First-principles data

Ga<sub>6</sub>VY<sub>2</sub> (P-3m1) by r²SCAN -> maximum spin moment within an atomic sphere 2.08 μB
Mg<sub>3</sub>O<sub>6</sub>Te (R-3) by r2SCAN + SOC -> r2SCAN E<sub>g</sub> w/ SOC 4.00 eV
Ga<sub>3</sub>PtSr<sub>2</sub> (P6<sub>3</sub>/mmc) by r²SCAN -> reflectivity (450 nm) 49 %, reflectivity (550 nm) 46 %, reflectivity (633 nm) 53 %, reflectivity (650 nm) 54 %
Zn2(AsO4)(OH) (P-1) by GW (G₀W₀@r2SCAN) -> calculated minimum direct energy gap 5.53 eV, quasiparticle weight at the valence band maximum 0.79, QP renormalization factor Z<sub>CBM</sub> 0.85, calculated E<sub>g</sub> (with SOC) 5.43 eV, calculated lowest direct bandgap including spin-orbit interaction 5.53 eV
Co<sub>2</sub>In<sub>7</sub>Mg<sub>3</sub> (C2/c) by r²SCAN -> local magnetic moment on Co 0.80 μB
NScZr (P3m1) by r²SCAN -> unscreened free-carrier plasma energy ħω_p 2.83 eV, lowest unscreened intraband plasma energy over electric-field directions 1.82 eV, lowest plasmon energy ħω_pl 14.46 eV, absorptance averaged over the solar spectrum in the opaque limit 53 %, luminous transmittance of a 10 nm thick film 36 %, spectral width of the hyperbolic regime 0.00 eV
AlF<sub>6</sub>SrTl (Imma) by HSE -> calculated E<sub>gap</sub> 6.46 eV
Mg2Ir3Si (R-3m) by r²SCAN -> average Bader charge of Mg 1.65 e, average Bader charge of Ir -1.46 e, average Bader charge of Si 1.07 e